Calculated properties

Crystal, Symmetry, Case, Method, Remark, E_surf [J/m2]
Ti13Se12S14, P-3m1, (0001) surface, r2SCAN+rVV10, -, 0.2
Mg2RuAl, P4mm, (001) surface, r2SCAN, -, 0.7
GdCuHg7Cd3Te4Se8, P1, (110) surface, r2SCAN+rVV10, -, 0.3
CuZn2GaTe4, P222_1, (201)-oriented surface, r2SCAN, may be polar, 0.4
TaCuGa2, P4/mmm, (101) surface, r2SCAN, -, 1.8
SrPd5, P6/mmm, (20-21)-oriented surface, r2SCAN, -, 1.4
Zr2NbSi2, P4/mbm, (100)-oriented surface, r2SCAN, -, 2.4
As2Se2S, C2/m, (100)-oriented surface, r2SCAN+D4, -, 0.2
Pt4CuAg3, P2/m, (001)-oriented surface, r2SCAN+rVV10, -, 1.6
AlMo3Si2ON8H3, Cm, (001)-oriented surface, r2SCAN+D4, may be polar, 0.7
Zn2GaF7, P-1, (010)-oriented surface, r2SCAN, -, 0.5
BN, F-43m, (110) surface, r2SCAN+D4, -, 3.3